aqueous [Fe(C10H12N2O8)]²⁻, distorted octahedral, quintet, ligand bound by 2 amine N and 4 carboxyl O; ligand, in any protonation state: ethylenediaminetetraacetate by B3LYP-D4/C-PCM with no outer waters -> minimum Fe–O_carboxyl bond distance 2.099 Å, longest Fe–O(carboxyl) bond length 2.148 Å, Fe–N(amine) bond length 2.265 Å